Calculated properties

With rev-vdW-DF2, we obtain for the reaction cyclo[CCH(O)CH2CH2CHCH]* → cyclo[CCH(O)CH2CHCHCH]* + H* on Ru(10-11) a d(C–H) at the transition state for the bond being cleaved of 1.50 Å, an abs(ν_imag) at the TS, rigid slab of 907 cm-1, a net charge on the adsorbate at the saddle point (Bader partitioning) of -1.04 e and an E_ZPE(TS) − E_ZPE(IS) of -0.13 eV.